Ga4Co2Zr3 (C2/m, monoclinic) by DFT (r2SCAN) -> electrons per atom (filled shells, Zr 4d) 3.1, band centre from the Fermi level (filled shells, Zr 4d) -1.94 eV, electrons per atom (filled shells, Co 3d) 7.8, band centre from the Fermi level (filled shells, Co 3d) -2.18 eV, electrons per atom (filled shells, Ga 4s) 1.1, band centre from the Fermi level (filled shells, Ga 4s) -6.86 eV
Nb2SrBa3O9 (P-3m1, trigonal) by r²SCAN shifted to the HSE06 gap -> onset of direct absorption at 1 per μm 4.63 eV, calculated onset above band gap 0.19 eV, onset of direct absorption at 10 per μm 4.97 eV, direct absorption at 589 nm 0.00 per μm, efficiency of an ideal solar cell 0.5 μm thick by direct absorption 0.0 %
Rh4Mg3La (P4/mmm, tetragonal) by DFT (r2SCAN) -> bulk modulus 112 GPa
CdBaCl4 (P4/nbm, tetragonal) by hybrid DFT (HSE06) -> calculated band gap 5.5 eV
NbAlBa4O8 (P21/c, monoclinic) by DFT (r2SCAN) -> elastic constant (C46) 2.4 GPa
Pb2CdMgNa4 (P-6m2, hexagonal) by DFT (r2SCAN) -> calculated band gap 0.0 eV
InIr2Y5 (I4/mcm, tetragonal) by DFT (r2SCAN) -> magnetisation 0.027 T, spin polarisation at Fermi level 11 %
HgPbBaO2Br2 (Cm, monoclinic) by r²SCAN+rVV10 -> shear modulus 16.5 GPa, Young's modulus 43.3 GPa, Poisson ratio 0.31, density 7.13 g/cm³, hydrostatic bulk modulus 37.6 GPa, universal anisotropy index 0.52
K2BaNpTe4 (P2/m) by r²SCAN+rVV10 shifted to the HSE06 gap -> refractive index at 589 nm (at 9° from a) 2.26, refractive index at 589 nm (nearly perpendicular to the ab plane) 2.50, refractive index at 589 nm (along b) 3.07
As2O2Cl6 (P21/c, monoclinic) by DFT (r2SCAN) -> r2SCAN gap without the coupling 3.05 eV
TiCs3Te3 (C2/m, monoclinic) by r²SCAN+rVV10 -> mean Bader charge (Cs) 0.76 e, mean Bader charge (Ti) 1.35 e, mean Bader charge (Te) -1.21 e
Sn5Y2 (Pmmn, orthorhombic) by DFT (r2SCAN) -> states at the Fermi level per eV per atom of its element (Y 4d) 0.49, states at the Fermi level per eV per atom of its element (Sn 5s) 0.035, states at the Fermi level per eV per atom of its element (Sn 5p) 0.28
Zn2Ge3O8 (P4332, cubic) by DFT (r2SCAN) -> bulk over shear modulus 2.46, longitudinal sound speed 6.63 km/s, transverse sound speed 3.40 km/s, mean sound speed 3.81 km/s, Debye temperature 516 K, minimum lattice thermal conductivity 1.5 W/(m K)
Ni3CoFe (Cmcm, orthorhombic) by DFT (r2SCAN) -> mean Bader charge (Fe) 0.46 e, mean Bader charge (Co) 0.09 e, mean Bader charge (Ni) -0.18 e
AgMn3(CO3)4 (R32) by r²SCAN+U -> electrons per atom (filled shells, O 2p) 4.8, band centre from the Fermi level (filled shells, O 2p) -4.64 eV
PuTlCl5 (C2/c, monoclinic) by r²SCAN+U -> magnetic moment 0.0 μB/atom
Pb2NaIO6 (P21/c, monoclinic) by DFT (r2SCAN) -> field gradient Vzz (I) -1.55 ×10²¹ V/m², field gradient's asymmetry (I) 0.46, quadrupole coupling size (I) 25.8 MHz, highest NQR line (I) 7.47 MHz
Y3NbCo8 (R3m) by DFT (r2SCAN) -> magnetisation 0.50 T, spin polarisation at Fermi level -34 %
La2MnCo3 (Cmcm) by DFT (r2SCAN) -> volume 18 Å³/atom
Pu3K3SbSe8 (R-3m, rhombohedral) by r²SCAN+rVV10 -> band centre from the Fermi level (filled shells, Sb 5s) -7.95 eV, electrons per atom (filled shells, Sb 5p) 2.3, electrons per atom (filled shells, Se 4p) 4.6, band centre from the Fermi level (filled shells, Se 4p) -2.42 eV
AlIn5Mg4 (P4/m, tetragonal) by DFT (r2SCAN) -> mean Bader basin volume (Mg) 7.9 Å³, mean Bader basin volume (In) 32.6 Å³, mean Bader basin volume (Al) 30.6 Å³
Ag15Pd2Ba2 (R-3m, rhombohedral) by DFT (r2SCAN) -> nearest neighbours (Ag–Ag) 2.75 Å, nearest neighbours (Pd–Pd) 2.75 Å, nearest neighbours (Ba–Pd) 3.30 Å
Hf8FeTe6 (Pmmn, orthorhombic) by DFT (r2SCAN) -> states at Fermi level with spin-orbit coupling 0.50 per eV per atom
AlW3V4 (Pmmm, orthorhombic) by DFT (r2SCAN) -> magnetic moment 0.0 μB/atom